compound  symmetry  case  functional  result
orthorhombic MgIrP  Pnma, #62  -  rMS-RPBEl  density of states within about 0.4 eV of the Fermi level 0.315 states/eV per atom
tetragonal Ge3C2  I-4m2, #119  indium-for-germanium substitution (site 1 of 4), 8.33% In  HSE  density of states within about 0.4 eV of the Fermi level 0.070 states/eV per atom
tetragonal TaVMn2Ir2Al2  P-4m2, #115  -  LDA  density of states within about 0.4 eV of the Fermi level 0.359 states/eV per atom
tetragonal Sr2Cu4AsSb3  P-4m2, #115  -  BEEF-vdW  density of states within about 0.4 eV of the Fermi level 0.309 states/eV per atom
Al2PAs  P-6m2  -  HSE  density of states within about 0.4 eV of the Fermi level 0.175 states/eV per atom
YSi2  P6/mmm  Sb substituting for Y, 1 in 8  HSE12+SOC  density of states within about 0.4 eV of the Fermi level 0.436 states/eV per atom
rhombohedral AgSnBi  R-3m, #166  neutral silver interstitial, 24-atom cell  r2SCAN+SOC  density of states within about 0.4 eV of the Fermi level 0.312 states/eV per atom
hexagonal HfZr6In  P-6m2, #187  neutral neon interstitial, 24-atom cell  SOGGA  density of states within about 0.4 eV of the Fermi level 0.985 states/eV per atom
Fe9Pt2Ni  P4/mmm  -  GGA-PBEsol  density of states within about 0.4 eV of the Fermi level 1.195 states/eV per atom; spin polarisation near the Fermi level -29.56 %; largest spin moment on one atom 2.682 μB
rhombohedral PtPdGe4  R-3m, #166  neutral germanium-on-palladium antisite, 24-atom cell  GGA-PBEsol  density of states within about 0.4 eV of the Fermi level 0.418 states/eV per atom
D019 Ti3In  P63/mmc  Ta substituting for Ti, 1 in 18  r2SCAN+SOC  density of states within about 0.4 eV of the Fermi level 1.058 states/eV per atom
triclinic Rb2NbVO2I8  P-1, #2  -  rev-vdW-DF2  density of states within about 0.4 eV of the Fermi level 0.349 states/eV per atom; spin polarisation near the Fermi level 28.61 %; largest spin moment on one atom 0.634 μB; energy of mixing from RbVOI4 and RbNbOI4 in the C2/m structure 6.752 meV/atom
trigonal Y2RhGa6  P-3, #147  neutral rhodium-on-gallium antisite, 27-atom cell  HSE  density of states within about 0.4 eV of the Fermi level 0.408 states/eV per atom
La4GePTe2  P2/m  neutral Te-on-Ge antisite, 32-atom cell  HSE  density of states within about 0.4 eV of the Fermi level 0.319 states/eV per atom
Ti2VC3  I4/mmm  N substituting for C (next to 5 Ti and 1 V), 16.7% N  HSE  density of states within about 0.4 eV of the Fermi level 0.310 states/eV per atom
tetragonal Ca2Ir3PdGe4  P-4m2, #115  neutral boron interstitial, 30-atom cell  BEEF-vdW  density of states within about 0.4 eV of the Fermi level 0.481 states/eV per atom